- rhodium tantalum sulfide RhTa<sub>3</sub>S<sub>6</sub> [P6<sub>3</sub>22, #182]: r2SCAN+rVV10 average volume per atom 17.1 Å3/atom